Compound & Symmetry & System & Functional & Remark & Result \\
\hline
Ti$_4$C$_3$Si & Pmm2, No. 25 & - & MS-PBEl & - & electronic density of states near the Fermi level (within about 0.2 eV) 0.399 states/eV per atom \\
InBiO$_2$ & R$\bar{3}$m, No. 166 & - & MACE-MPA-0 (machine-learned potential) & - & average volume per atom 17.2 Å^3/atom \\
W$_8$Al$_3$C & P422, No. 89 & - & r²SCAN & doubtful: the cell and its end members may not have kept one structure & ΔE$_{mix}$ vs. I4/mcm W$_2$Al and I4/mcm W$_2$C 64.77 meV per atom \\
MgBi$_2$Te$_4$ & R$\bar{3}$m, No. 166 & +3.6% shear strain between [0001] and [1-100] & DD-r2SCANH & - & calculated lowest direct band-gap energy E$_{dir}$ 1.233 eV \\
K$_3$Na$_3$Sb$_2$AsH$_3$ & R3, No. 146 & - & optB88-vdW & - & CBM effective mass 0.21 m₀ \\
wurtzite ZnS & P63mc & +2.25% shear strain between [0001] and [1-100] & PBEsol+U & - & total energy per atom referenced to zero strain 0.875 meV per atom; shear stress τ 0.677 GPa \\
Mg2SnO4 & Pbam & - & DD-r2SCANH & - & calculated electronic band gap 6.29 eV \\
LaNiZn & P4/nmm, No. 129 & on the lattice of LaNiAl & HISS & - & electronic density of states near the Fermi level (within about 0.2 eV) 0.902 states/eV per atom \\
BaSr$_2$Pb$_3$S$_6$ & C2/m, No. 12 & - & MACE-MPA-0+D3(BJ) (machine-learned potential) & - & polycrystalline shear modulus in the Voigt-Reuss-Hill approximation 28.06 GPa; Hill-averaged Young's modulus 70.83 GPa; ν (Hill average) 0.262; polycrystalline P-wave velocity 3.917 km/s; polycrystalline transverse sound velocity 2.223 km/s; θ$_D$^el 243.9 K \\
potassium lanthanum tetrafluoride & P4/mmm, No. 123 & - & PET-MAD-S 1.6 (machine-learned potential) & - & average volume per atom 17.1 Å^3/atom \\
Ag$_3$AuTeSe & R3, No. 146 & -1.6% biaxial strain in the (0001) plane & revTPSS & - & calculated electronic band gap 0.15 eV \\
Cd2SnPbPAs3 & P1 & - & DFT-LDA & - & average volume per atom 27.0 Å^3/atom \\